* cuprite Cu2O, (111) facet, 9.8 Å film: PBE electron affinity 4.32 eV [lab value: Cu2O (cuprite, Pn-3m): electron affinity 3.1 eV (300 K, approximate value)]